Simulation summary

Mg3Sc2Si3O12 in Ia-3d by DFT (r2SCAN) -> optical dielectric constant calculated with r2SCAN 3.26
RbAl(SO<sub>4</sub>)<sub>2</sub> in P-3m1, #164 by DFT (r2SCAN) -> optical dielectric constant calculated with r2SCAN 2.26
NaBeP in P6<sub>3</sub>/mmc, #194 by DFT (r2SCAN) -> optical dielectric constant calculated with r2SCAN 6.55
KSeH in P2<sub>1</sub>/m, #11 by DFT (r2SCAN) -> optical dielectric constant calculated with r2SCAN 3.03
Rb<sub>2</sub>PtSe<sub>2</sub> in Immm, #71 by DFT (r2SCAN) -> optical dielectric constant calculated with r2SCAN 5.42
Ca2Al2(B2O5)(BO3)2 in C2/c by DFT (r2SCAN) -> optical dielectric constant calculated with r2SCAN 3.02
Ba(N3)2 in I422 by DFT (r2SCAN) -> optical dielectric constant calculated with r2SCAN 2.81
K<sub>3</sub>BaCu<sub>7</sub>S<sub>6</sub> in C2/m, #12 by DFT (r2SCAN) -> optical dielectric constant calculated with r2SCAN 7.08
Ca<sub>2</sub>PH in R-3m, #166 by DFT (r2SCAN) -> optical dielectric constant calculated with r2SCAN 6.07
vacancy-ordered double perovskite Rb<sub>2</sub>SnBr<sub>6</sub> by DFT (r2SCAN) -> optical dielectric constant calculated with r2SCAN 3.36
wurtz-stannite Cu<sub>2</sub>ZnSiS<sub>4</sub> by DFT (r2SCAN) -> optical dielectric constant calculated with r2SCAN 6.73
Na<sub>3</sub>YP<sub>6</sub>O<sub>18</sub> in P312, #149 by DFT (r2SCAN) -> optical dielectric constant calculated with r2SCAN 2.36